Crystal & Space group & System & Theory & Remark & Result \\
\hline
IGZO & No. 160 & vacant O lattice site, ordered cell, site: O, coordination: 1 Ga + 3 In, defect charge: 0, directional avg. & r2SCAN + T-matrix and Boltzmann transport & this method missed its lab check; the real, disordered material conducts heat much less well; a lower structure may have been missed; this charge state may not be the stable one & κ$_{lat}$(300 K) at a defect concentration of 1×10¹⁷ cm⁻³ 24.7 W/mK; κ$_{ph}$ (T = 300 K, n$_{def}$ = 1 × 10¹⁸ cm⁻³) 24.6 W/mK; lattice heat conductivity for 1 × 10¹⁹ defects per cubic centimeter at 300 K 23.3 W/mK; lattice thermal conductivity κ$_{L}$ (300 K, 1e20 defects/cm³) 17.9 W/mK; lattice thermal conductivity (LTC) with 1 × 10^21 defects/cm^3 at T = 300 K 9.53 W/mK \\
single O$_{2}$ molecule on a pristine freestanding hexagonal SiO$_{2}$ bilayer & - & TS geometry for crossing the membrane & RPBE-D3(0) on r2SCAN+rVV10 geometries & - & net magnetic moment 2 μB \\